Simulation summary

A sheet of Ge2Si (I4/mmm) (2 layers) was studied in r2SCAN, where its workfunction equals 4.71 eV.
Within PBEsol, the half-Heusler VFeSb (110) surface (10.1 Å thick layer) (remark: doubtful) is found to have a workfunction of 4.33 eV.